Computed values

NaAgF2 in P21/m, uniaxial [100] strain of -1% by LDA → E_strain 0.389 meV per atom, uniaxial stress (tension positive) -1.005 GPa
NaLiV2S4 in P-3m1 by PBEsol (remark: doubtful) → static dielectric constant ε0 16.8
Y2CuZnP2O2 in P-4m2 by r2SCAN+rVV10 → heat of formation -2.02 eV atom⁻¹
InNbO4 in F-43m by r2SCAN → lowest Γ-point phonon frequency excluding acoustic modes (imaginary reported as negative) 14.19 1/cm, orientationally averaged electronic relative permittivity εr,∞ 2.298, isotropically averaged refractive index n(λ → ∞) 1.516, Δn (ne − no) 0.000